## 4H-SiC (P6<sub>3</sub>mc, no. 186), Si<sub>C</sub>–F<sub>C</sub> pair, 4H polytype, charge 0, spin 1/2, on the quasi-cubic site of C and the quasi-cubic site of C, about C1 symmetry, nucleus: Si with 2 C at 1.88 to 1.91 Å and 2 Si at 2.21 to 2.45 Å, 3.21 Å from the atom with the most spin
r2SCAN on HSE06 geometries results
remark: the isotropic part lacks core polarization
isotropic ²⁹Si hyperfine coupling a: -65.6 MHz
axial ²⁹Si hyperfine coupling b (A∥ = a + 2b): -4.33 MHz